Calculated properties

| Formula | System | Theory | Remark | Core-level O 1s binding-energy shift (relative to its element's mean in the defect-free film) [eV] |
|---|---|---|---|---|
| InGaZnO4 in the amorphous phase | O atom (neighbours In at 2.16 Å (which has 4 O), Zn at 2.16 Å (5 O), In at 2.17 Å (5 O), In at 2.37 Å (6 O); 2.69 Å from the defect) at an O vacancy holding one H (charge +1; as H on metal; the missing O was bonded to 3 In and 1 Zn; nearest metals Zn at 1.9 Å, In at 2.0 Å, In at 2.4 Å, In at 2.4 Å and Ga at 3.5 Å) | HSE06 ΔSCF on r2SCAN geometries | not checked against measurements; a learned potential made the glass; without the cell's charged background, about 0.2 eV higher per unit of positive charge | 0.21 |